{"formula": "unsupported 6-cation-layer HfO2 (001) slab cleaved from the monoclinic P21/c phase", "case": "pristine surface, (1×2) cell", "xc": "r²SCAN+rVV10", "remark": "not checked against measurements; the k-mesh can miss a band edge", "E_ea relative to the bulk conduction-band edge (mean of both sides) [eV]": 3.51}
{"formula": "slab model of the orthorhombic Pbcn Hf0.5Zr0.5O2 (010) surface (free-standing, 8 cation layers)", "case": "indexed with a = 4.9 Å, b = 5.7 Å, c = 5.2 Å, alternating Hf/Zr layers, no adsorbates", "xc": "r²SCAN+rVV10", "remark": "not checked against measurements; the k-mesh can miss a band edge", "electron affinity (EA) from the bulk conduction band minimum, higher-vacuum-level face [eV]": 2.90, "EA (bulk band edge, lower-vacuum-level surface) [eV]": 2.42}
{"formula": "unsupported 5-cation-layer ZrO2 (111) slab cleaved from the cubic Fm-3m phase", "case": "in-plane lattice relaxed, with areas as cut, bare, held to its symmetry", "xc": "r²SCAN+rVV10", "remark": "not checked against measurements; keeps its phase only while its symmetry is held; the k-mesh can miss a band edge", "E_ea relative to the bulk conduction-band edge (mean of both sides) [eV]": 3.37}